DFT results

hybrid DFT (HSE06) gives an As vacancy near the interface of Al2O3 on In0.5Ga0.5As(110) (7.1 Å into the In0.5Ga0.5As from interface 1, the upper (110) face of In0.5Ga0.5As against Al2O3, at a site bonded to 2 Ga + 2 In) (remark: one site in one model; one charge is only metastable; this method missed its lab check; includes rebonding) a mass-weighted distortion ΔQ (+1/-1) of 17.7 amu^½ Å.